Calculated properties

When GaB2N2P (Cm, monoclinic) (at 5 GPa) is calculated with rev-vdW-DF2 (remark: doubtful), the hole effective mass mh* harmonically averaged over directions is 0.487 m0.